DFT results

PBEsol+D3(BJ) predicts that Sr4Ga2SiGeN2 in Pm (remark: doubtful: it includes the strain energy of another functional's geometry) has an energy relative to the composition-weighted average of Sr2GaGeN and Sr2GaSiN in their P21/m forms of 0.021 meV/atom.